When rhombohedral CGa4Cl6O (space group R3m) (external pressure of 1 GPa) is calculated with HSE06+D3, the computed Eg is 3.59 eV. We ran r2SCAN on hexagonal CuNiPdY3Si3 (space group P-6) (+2.4% biaxial strain in (0001), no Poisson relaxation) and found that its density of states within about 0.2 eV of the Fermi energy is 0.294 states/eV per atom, its energy difference ΔE with respect to the unstrained lattice is 13.97 meV/atom and its mean biaxial stress (tension positive) is 4.981 GPa. We ran optB86b-vdW on Fe6GaCd (space group P4/mmm) and found that its density of states within about 0.2 eV of the Fermi energy is 0.682 states/eV per atom, its spin polarization P close to the Fermi level is -55.60 % and its largest local spin magnetic moment μ_spin is 2.536 Bohr magnetons. We ran WC on orthorhombic VHf2TiO8 (space group C222) (ε_biax = +1% in the (100) plane) and found that its magnetic moment is 0.08 μB per atom. When tetragonal Ni3CoPd2Fe2Mn4 (space group I4mm) is calculated with r2SCAN-L, the density of states within about 0.4 eV of the Fermi energy is 0.578 states/eV per atom, the spin polarization P close to the Fermi level is -43.60 % and the largest local spin magnetic moment μ_spin is 3.766 Bohr magnetons. We ran rev-vdW-DF2 on monoclinic tetracyanoethylene (space group P21/c) (ε_biax = -0.8% in the (010) plane) and found that its me* is 1.44 m0. When PbHg2MgTe4 (space group R3m) is calculated with SOGGA, the formation energy per atom is -0.23 eV per atom. When monoclinic W5Ta2 (space group C2/m) is calculated with r2SCAN, the minimum first-shell distance around Ta is 2.762 Å and the longest Ta bond length in the first coordination shell is 3.206 Å. We ran SevenNet-0 (machine-learned potential) on rhombohedral TlKBr2 (space group R-3m) and found that its bulk modulus B0 is 13 GPa. We ran HSE06 on BaCu3O4 (space group Cmmm) (+0.75% uniaxial strain along [001]) (remark: doubtful) and found that its largest local spin magnetic moment μ_spin is 0.647 Bohr magnetons. When orthorhombic CdZn2CuLa3Si2 (space group Amm2) is calculated with PET-MAD-S 1.6 (machine-learned potential), the lowest q = 0 optical phonon frequency ν_opt (minus sign if imaginary) is 55.48 cm-1. We ran LDA+SOC on cubic PbNiMgLi (space group F-43m) and found that its density of states within about 0.2 eV of the Fermi energy is 0.334 states/eV per atom. When triclinic C12H4F4I2O2 (space group P-1) is calculated with LDA (remark: doubtful: it includes the strain energy of another functional's geometry), the formation energy per atom is -0.40 eV per atom. When CoAuCu4Sn6 (space group P-3m1) is calculated with MACE-MPA-0 (machine-learned potential), the GH is 26.78 GPa, the Young's modulus E in the Hill approximation is 72.00 GPa, the C11 is 107.1 GPa, the C12 is 68.40 GPa, the C13 is 54.01 GPa and the C33 is 126.8 GPa. We ran vdW-DF-C09 on monoclinic OsS2Br12 (space group C2/m) and found that its largest local spin magnetic moment μ_spin is 1.224 Bohr magnetons. When orthorhombic NiPtCo4Fe4 (space group Amm2) is calculated with PET-OMat-S (machine-learned potential), the V/N is 11.7 Å3/atom. We ran evGW@r2SCAN on chalcopyrite copper gallium telluride (space group I-42d) (uniaxially strained by +1% along [110]) and found that its computed Eg is 1.12 eV. When unstrained CuGaTe2 (chalcopyrite, I-42d) is measured, the band gap is 1.24 eV (direct). We ran mTASK on InGa3Al4P8 (space group R3m) and found that its computed Eg is 2.29 eV. When CaTi2O4-type magnesium aluminate (ε_biax = +3.6% in the (001) plane) is calculated with PET-MAD-S 1.6 (machine-learned potential), the energy difference ΔE with respect to the unstrained lattice is 28.53 meV/atom and the mean biaxial stress (tension positive) is 13.91 GPa. When Co3CuPtNi3 (space group Fmmm) is calculated with PBEsol, the V/N is 11.2 Å3/atom. We ran MS-PBEl on tetragonal FeCuLuBaO5 (space group P4mm) (remark: not the ground state) and found that its computed Eg is 0.00 eV. When HgAsP (space group C2) (-2.4% uniaxial strain along [010]) is calculated with HSE06, the density of states within about 0.2 eV of the Fermi energy is 0.223 states/eV per atom. When trigonal CdPb5Se3Te3 (space group P3m1) (ε_biax = -4.5% in the (11-20) plane) is calculated with GLLB-SC, the direction-averaged hole mass mh (harmonic mean) is 0.256 m0. When monoclinic MnCa2S3 (space group C2/m) is calculated with PET-OMat-S (machine-learned potential), the GH is 35.84 GPa, the Young's modulus E in the Hill approximation is 90.76 GPa, the Poisson's ratio (Voigt–Reuss–Hill average) is 0.266, the longitudinal sound velocity vl (polycrystalline) is 6.107 km s⁻¹, the transverse acoustic velocity vT in polycrystalline form is 3.447 km s⁻¹ and the Debye temperature ΘD from the average sound velocity is 412.3 K.